Simulation summary

Compound	Symmetry	Case	Method	Remark	Bond length d of the most stretched Nb–Nb pair at a shear strain of 3% [angstrom]	Bond length d of the most stretched Nb–Nb pair at a shear strain of 3.5% [angstrom]	Bond length d of the most stretched Nb–Nb pair at a shear strain of 7% [angstrom]	Bond length d of the most stretched Nb–Nb pair at a shear strain of 10.5% [angstrom]	Bond length d of the most stretched Nb–Nb pair at a shear strain of 14% [angstrom]	Bond length d of the most stretched Nb–Nb pair at a shear strain of 17.5% [angstrom]
Nb	Im-3m	in shear on (110) along [001], other stresses relaxed	r2SCAN meta-GGA	the structure may change to another form before the highest stress	2.887	2.889	2.935	2.994	3.062	3.133